Simulation summary

crystal, space group, case, method, result
Pb7Mn2Si6O21, R-3, temperature: 300, Boltzmann equation in r2SCAN, mean relative phonon linewidth at 300 K (r2SCAN) 4.9 %; relative coherence contribution to the lattice thermal conductivity at 300 K (r2SCAN) 49 %
ordered Tl₂Cd₀.₇₅Zn₂.₂₅Te₄, No. 3, -, Boltzmann equation in r2SCAN, mean relative phonon linewidth at 300 K (r2SCAN) 23.0 %
Pb₃BiNiNb₃O₁₃, No. 7, temperature: 300, Boltzmann equation in r2SCAN, mean relative phonon linewidth at 300 K (r2SCAN) 4.1 %; relative coherence contribution to the lattice thermal conductivity at 300 K (r2SCAN) 51 %
RbTe2O6, Fd-3m, -, Boltzmann equation in r2SCAN, mean relative phonon linewidth at 300 K (r2SCAN) 9.0 %
leucite-type TlAlSi₂O₆, -, temperature: 300, Boltzmann equation in r2SCAN, mean relative phonon linewidth at 300 K (r2SCAN) 8.3 %
Cs₂Mo₃O₁₀, No. 15, temperature: 300, Boltzmann equation in r2SCAN, mean relative phonon linewidth at 300 K (r2SCAN) 29.5 %
AlSb₇O₁₉, No. 5, temperature: 300, Boltzmann equation in r2SCAN, "mean relative phonon linewidth at 300 K (r2SCAN) 1.2 %; relative coherence contribution to the lattice thermal conductivity at 300 K (BTE, r2SCAN) 7.96 %"
Ag₂Zn₂ThSiO₄(AsO₄)₂, No. 15, -, Boltzmann equation in r2SCAN, mean relative phonon linewidth at 300 K (r2SCAN) 8.1 %
Ba₄CaCo₂N₄, No. 14, temperature: 300, Boltzmann equation in r2SCAN, mean relative phonon linewidth at 300 K (r2SCAN) 4.0 %; relative coherence contribution to the lattice thermal conductivity at 300 K (r2SCAN) 21 %
Ba₄AlTaO₈, No. 14, temperature: 300, Boltzmann equation in r2SCAN, "mean relative phonon linewidth at 300 K (r2SCAN) 3.5 %; relative coherence contribution to the lattice thermal conductivity at 300 K (BTE, r2SCAN) 37.30 %"
BaB₂C₈, No. 8, temperature: 300, Boltzmann equation in r2SCAN, "mean relative phonon linewidth at 300 K (r2SCAN) 1.0 %; relative coherence contribution to the lattice thermal conductivity at 300 K (BTE, r2SCAN) 1.05 %"
Ba₃NiC₆, No. 176, temperature: 300, Boltzmann equation in r2SCAN, mean relative phonon linewidth at 300 K (r2SCAN) 30.4 %
MgMn₂Se₂S, No. 156, temperature: 300, Boltzmann equation in r2SCAN, "mean relative phonon linewidth at 300 K (r2SCAN) 1.4 %; relative coherence contribution to the lattice thermal conductivity at 300 K (BTE, r2SCAN) 2.04 %"
TlHfO(AsO4), Pna21, temperature: 300, Boltzmann equation in r2SCAN, mean relative phonon linewidth at 300 K (r2SCAN) 5.5 %; relative coherence contribution to the lattice thermal conductivity at 300 K (r2SCAN) 63 %
indium nitride, No. 55, temperature: 300, Boltzmann equation in r2SCAN, "mean relative phonon linewidth at 300 K (r2SCAN) 0.3 %; relative coherence contribution to the lattice thermal conductivity at 300 K (BTE, r2SCAN) 0.31 %"
Pb4Sn2Ta2O13, C2221, temperature: 300, Boltzmann equation in r2SCAN, mean relative phonon linewidth at 300 K (r2SCAN) 10.3 %